Computed values

Q: What does PBEsol give for BeCuGaSe₃ (space group Cc, #9) (ε_biax = +1% in the (001) plane)?
A: The m_e* is 0.11 mₑ.

Task: estimate the AM05 result for ordered Mg₀.₂₅Cd₀.₂₅Zn₀.₂₅Hg₀.₂₅Te (space group Pmm2, #25).
Answer: m_e* 0.07 mₑ

Task: estimate the rSCAN result for Cs2LiCoC6N6 (space group Fm-3m) (remark: doubtful).
Answer: m_e* 6.40 mₑ

Task: estimate the EV93 result for BrFeN₃O₃ (space group P6₃mc, #186) (remark: doubtful).
Answer: m_e* 7.75 mₑ

Task: estimate the PBEsol result for KSbSr (space group P6₃/mmc, #194) (remark: doubtful).
Answer: m_e* 0.30 mₑ

Q: What does r2SCAN give for ordered HfSn₀.₅Si₀.₅O₄ (space group Cmm2, #35)?
A: The m_e* is 0.64 mₑ.

Task: estimate the PBEsol+D3(BJ)+SOC result for C3H12AlN (space group R3m) (at 3 GPa) (remark: doubtful).
Answer: m_e* 1.65 mₑ

Q: What does HLE17 give for CaHMgP (space group R3̄m, #166) (ε_biax = +1% in the (0001) plane)?
A: The m_e* is 0.58 mₑ.

Q: What does HSE06+D3(BJ) give for C₄H₁₀S (space group P1, #1)?
A: The m_e* is 1.00 mₑ.

Q: What does PBEsol give for PbGa2Se2Te2 (space group Cccm)?
A: The m_e* is 0.22 mₑ.

Q: What does PBEsol give for ordered Ba₀.₂₅Ca₀.₇₅GeO₃ (space group Pm, #6) (-3.6% biaxial strain in (100), no Poisson relaxation)?
A: The m_e* is 0.43 mₑ.

Task: estimate the r2SCAN result for BiLa₂O₄Te₂Y (space group Amm2, #38) (remark: doubtful).
Answer: m_e* 1.21 mₑ

Task: estimate the PBEsol result for monoclinic O₂Zr (shear strain of +2.25% between the [100] and [010] directions).
Answer: m_e* 1.42 mₑ

Task: estimate the PBEsol result for Al₂LaO₆Sc (space group Imm2, #44) (ε_biax = -1.6% in the (001) plane).
Answer: m_e* 1.64 mₑ

Task: estimate the rVV10 result for C20H12F2N4O4 (space group C2/c) (remark: doubtful).
Answer: m_e* 7.44 mₑ

Q: What does EV93 give for CaNaSiTl (space group F4̄3m, #216) (remark: doubtful)?
A: The m_e* is 0.15 mₑ.